Computed values

r²SCAN on HSE06 geometries gives the complex formed by a Fe interstitial and Ga on a lattice site in diamond cubic Si (charge +1, spin 2, about Cs symmetry, nucleus: Si with 4 Si at 2.35 to 2.42 Å and 1 Fe at 2.46 Å, 2.46 Å from the atom with the most spin, mean of 2 alike) (remark: the isotropic part lacks core polarization) an isotropic ²⁹Si hyperfine coupling a of -0.26 MHz and an axial ²⁹Si hyperfine coupling b (A∥ = a + 2b) of 1.22 MHz.